Crystal; Symmetry; Method; Volume [Å³/atom]
BaCaN; No. 156; r2SCAN+rVV10; 29